Calculated properties

| formula | symmetry | case | functional | remark | result |
|---|---|---|---|---|---|
| BiGaSb2Te6 | P1 | two-dimensional (2D) nanosheet, 1L | HSE12s | - | calculated smallest direct gap 1.357 eV |
| CaTiGeO5 | C2/c | Pb substituting for Ge, 1 in 4 | HSE | - | calculated widest gap near the Fermi level 3.608 eV; calculated gap between filled and empty levels 3.608 eV |
| SrPtNiGa2 | P4/nmm | neutral Ga vacancy (4-fold site), 30-atom cell | r²SCAN | - | density of states within about 0.4 eV of the Fermi level 0.489 states/eV per atom |
| A15 Mo3Si | Pm-3n | Hf substituting for Mo, 4.17% Hf | GGA-PBEsol | - | density of states within about 0.4 eV of the Fermi level 0.472 states/eV per atom |
| Y4SbAsSe2 | P2/m | Ga substituting for As, 1 in 4 | HSE | doubtful | substitution energy 2.13 eV |
| Ag5Al4Cu | Pm | neutral Ag monovacancy (site 3 of 5), 40-atom cell, chemical potentials of the pure elements | GGA-PBEsol | - | defect formation energy 0.58 eV |
| Br2Cs2F4Pt | I4/mmm | - | N12 | - | volume 25.1 Å³/atom |
| In2O6VZn | P1 | N at the O position (site 3 of 6), site fraction 1/18 | HSE | - | substitution energy 3.62 eV |